Computed values

Hf2ZrVN4 (Pmmm), at 12 GPa / LDA / density of states within about 0.2 eV of the Fermi energy 0.490 states/eV per atom / maximum site-projected spin moment 0.000 μ_B / spin polarization near EF 16.87 %
InAl6BN8 (P3m1) / DD-r2SCANH / calculated direct gap Eg,dir 3.298 eV
CuGe4Se3Te2 (I4mm), at 2 GPa / PBEsol / volume per atom 21 Å³ per atom
RhCo6Al (P-6m2) / LDA / density of states within about 0.2 eV of the Fermi energy 1.449 states/eV per atom / spin polarization near EF -44.14 % / maximum site-projected spin moment 1.421 μ_B
Cd3PtGa3Ge2 (P-62m) / PBEsol / formation enthalpy -0.1 eV atom⁻¹
CoPd2Ni2 (I4mm) / r2SCAN / magnetic moment per atom 0.8 μ_B/atom
YRh4Si6 (I-42m) / PET-OMat-S (machine-learned potential) / elastic tensor component C44 70.96 GPa / νH 0.389 / longitudinal sound velocity vl (polycrystalline) 5.694 km s⁻¹ / vt (polycrystal) 2.425 km s⁻¹ / Debye temperature derived from elastic moduli 321.5 K
Hf2PtSi2 (C2/m) / SOGGA11 / density of states within about 0.2 eV of the Fermi energy 0.365 states/eV per atom
ordered Mg0.2Cd0.2Zn0.6Se (Imm2) / r2SCAN / calculated band-gap energy 1.8 eV
BaPbNCl (Pmm2), at 6 GPa / vdW-DF3-opt1 / volume per atom 23 Å³ per atom
Pt4AuNi5 (P4/mmm) / PBEsol+DMFT / largest long-lived d-shell local moment in the paramagnetic state 0.349 μ_B / highest instantaneous on-site magnetic moment of the d electrons 1.067 μ_B / quasiparticle mass renormalisation 1.756
La2BiAlO6 (I4/m) / HSE06 / photon energy at which the absorption coefficient reaches 10 μm⁻¹ 4.650 eV / optical reflectivity at a wavelength of 589 nm 13.80 % / real part of the complex refractive index at 589 nm 2.182 / imaginary refractive index (589 nm) 0.000 / real part of the complex refractive index at 193 nm 3.098 / imaginary refractive index (193 nm) 0.836